Computed values

Calculations on a freestanding sheet of ordered Mo0.5W0.5S2 with PBE yield an ionization potential (IP) of 5.86 eV.
With PBEsol, we obtain for Li2CaMgAsPO8 [P3] an average volume per atom of 10.9 Å³ per atom.
Calculations on Mn2AsBr [P3m1] (at 4 GPa) with revPBE yield a density of states at the Fermi level of 0.583 states/eV per atom, a Fermi velocity averaged over the Fermi surface of 1.974 10⁵ m/s and a largest on-site spin moment of 3.277 μ_B.
Calculations on ordered Mg0.5Zn0.5O [P4/mmm] (uniaxial strain ε = -2.4% along [110]) with HSE06@PBE yield a calculated band gap Eg of 3.29 eV. Measurements on Mg0.5Zn0.5O (alloy) find a band gap of 4.5 eV (film, metastable solid solution).